{"compound": "Cu1 Ga1 Sc1 Ti1", "space_group": "P4mm, No. 99", "method": "HSE06", "volume per atom [Å³/atom]": 16.5}
{"compound": "Ag2 Mg2 P4 Sr3", "space_group": "P-3m1, No. 164", "system": "(10-10)-plane biaxial strain: -1%", "method": "PBEsol", "volume per atom [Å³/atom]": 22.3}